First-principles data

Pt2Zn3 in P63/mmc, on the lattice of Pt2Sn3 | DFT (PBEsol) | mean nearest-neighbor separation 2.737 Å | average distance from the Zn site to its first coordination shell 3.000 Å
cubic Sr<sub>2</sub>MgReO<sub>6</sub> in Fm-3m, +4.5% shear strain between [001] and [110] | DFT (PBE) | mean nearest-neighbor separation 2.104 Å | minimum first-shell distance around Re 1.923 Å | longest Re–X distance (X = first-shell neighbor) 1.924 Å
VReS2Se2, sheet, in the MoReS2Se2 lattice | DFT (PBEsol) | mean nearest-neighbor separation 2.383 Å | separation of the outermost nuclei along the surface normal 3.146 Å | ⟨d<sub>NN</sub>⟩ (V site, 6-fold coordination) 2.398 Å
cubic Nb<sub>3</sub>Sn in Pm-3m, -1.5% biaxial strain in the (111) plane, other dimensions held | r2SCAN meta-GGA | mean nearest-neighbor separation 2.933 Å | minimum first-shell distance around Nb 2.933 Å | longest Nb–X distance (X = first-shell neighbor) 2.963 Å
PtSe<sub>2</sub>, isolated sheet, -2% biaxial strain in its plane | DFT (PBE) | mean nearest-neighbor separation 2.514 Å | separation of the outermost nuclei along the surface normal 2.701 Å | minimum first-shell distance around Pt 2.514 Å | longest Pt–X distance (X = first-shell neighbor) 2.514 Å
TiSeTe, isolated sheet | DFT (PBE) | mean nearest-neighbor separation 2.649 Å | separation of the outermost nuclei along the surface normal 3.386 Å | a-axis length 3.620 Å | ⟨d<sub>NN</sub>⟩ (Ti site, 6-fold coordination) 2.695 Å
SrCu2Ga in R-3m, +1% uniaxial strain along [0001], other dimensions held | r2SCAN meta-GGA | mean nearest-neighbor separation 2.614 Å | minimum first-shell distance around Cu 2.476 Å | longest Cu–X distance (X = first-shell neighbor) 2.546 Å
monoclinic Pb<sub>3</sub>Sn<sub>2</sub>Se<sub>5</sub> in C2/m, on the lattice of Pb3Sn2S5 | r2SCAN meta-GGA | mean nearest-neighbor separation 2.922 Å | ⟨d<sub>NN</sub>⟩ (Se site, 6-fold coordination) 2.957 Å
MoNiSi in F-43m, on the lattice of TaNiSi | DFT (PBE) | mean nearest-neighbor separation 2.454 Å | ⟨d<sub>NN</sub>⟩ (Mo site, 4-fold coordination) 2.454 Å
InGa5Te5Se, sheet, +2.25% biaxial strain in its plane | DFT (PBE) | mean nearest-neighbor separation 2.617 Å | separation of the outermost nuclei along the surface normal 5.332 Å | minimum first-shell distance around Te 2.700 Å | longest Te–X distance (X = first-shell neighbor) 2.873 Å
Cd2Mg6S5Se3 in P3m1, +3% biaxial strain in the (0001) plane, other dimensions held | DFT (PBEsol) | mean nearest-neighbor separation 2.521 Å | minimum first-shell distance around S 2.469 Å | longest S–X distance (X = first-shell neighbor) 2.573 Å
rhombohedral Li<sub>4</sub>TaIr<sub>3</sub>O<sub>8</sub> in R-3m, on the lattice of Li4TaCo3O8 | DFT (PBEsol) | mean nearest-neighbor separation 2.021 Å | ⟨d<sub>NN</sub>⟩ (Ir site, 6-fold coordination) 2.127 Å
hexagonal NaNbSeS in P-6m2, -2.25% uniaxial strain along [0001], other dimensions held | DFT-LDA | mean nearest-neighbor separation 2.569 Å | minimum first-shell distance around Na 2.720 Å | longest Na–X distance (X = first-shell neighbor) 2.804 Å
MoTe<sub>2</sub>, isolated sheet, +4.5% uniaxial strain in its plane, at right angles to a shortest lattice vector | DFT-LDA | mean nearest-neighbor separation 2.689 Å | separation of the outermost nuclei along the surface normal 3.540 Å | minimum first-shell distance around Mo 2.689 Å | longest Mo–X distance (X = first-shell neighbor) 2.721 Å | lateral strain ε<sub>lat</sub> (in-plane) -0.839 %
trigonal TaGe<sub>2</sub>Sb in P3m1, on the lattice of VGe2Sb | r2SCAN+D3(BJ) | mean nearest-neighbor separation 2.632 Å | average distance from the Ta site to its first coordination shell 2.710 Å
benitoite-type BaZrSi<sub>3</sub>O<sub>9</sub>, on the lattice of BaTiSi3O9 | DFT (PBE) | mean nearest-neighbor separation 1.728 Å | ⟨d<sub>NN</sub>⟩ (Zr site, 6-fold coordination) 2.071 Å
beta-Si3N4 in P63/m, +2.4% uniaxial strain along [0001], other dimensions held | DFT (PBE) | mean nearest-neighbor separation 1.750 Å | minimum first-shell distance around Si 1.748 Å | longest Si–X distance (X = first-shell neighbor) 1.770 Å
TaNbAsP in Imm2, -3% biaxial strain in the (001) plane, other dimensions held | DFT (PBE) | mean nearest-neighbor separation 2.509 Å | minimum first-shell distance around As 2.551 Å | longest As–X distance (X = first-shell neighbor) 2.580 Å
monoclinic HfO<sub>2</sub> | DFT (PBEsol) (remark: doubtful) | mean nearest-neighbor separation 2.065 Å | minimum nearest-neighbour distance for Hf 2.033 Å
ZrPtS4 in P2/m, +1.5% biaxial strain in the (100) plane, other dimensions held | r2SCAN+D3(BJ) | mean nearest-neighbor separation 2.454 Å | minimum first-shell distance around S 2.427 Å | longest S–X distance (X = first-shell neighbor) 2.569 Å
orthorhombic Hf<sub>2</sub>TiN<sub>3</sub> in Immm, +3% biaxial strain in the (010) plane, other dimensions held | DFT (PBEsol) | mean nearest-neighbor separation 2.207 Å | minimum first-shell distance around Ti 2.206 Å | longest Ti–X distance (X = first-shell neighbor) 2.282 Å
tetragonal ZnF<sub>2</sub> in P4<sub>2</sub>/mnm, on the lattice of NiF2 | DFT (PBEsol) | mean nearest-neighbor separation 1.978 Å | ⟨d<sub>NN</sub>⟩ (Zn site, 6-fold coordination) 1.994 Å
hcp Zn in P6<sub>3</sub>/mmc, +2% uniaxial strain along [0001], other dimensions held | DFT (PBE) | mean nearest-neighbor separation 2.632 Å | minimum first-shell distance around Zn 2.632 Å | longest Zn–X distance (X = first-shell neighbor) 3.020 Å
orthorhombic BaCd<sub>2</sub>S<sub>3</sub> in Cmmm, on the lattice of SrCd2S3 | DFT (PBEsol) | mean nearest-neighbor separation 2.582 Å | ⟨d<sub>NN</sub>⟩ (Ba site, 8-fold coordination) 3.201 Å